Computed values

According to rVV10, C6H8As8S8 (C2/m, No. 12) (external pressure of 3 GPa) has an atomic volume of 16.2 Å3/atom.

According to rVV10, GeH3Cl (Cmc21, No. 36) (external pressure of 2 GPa) has an atomic volume of 13.7 Å3/atom.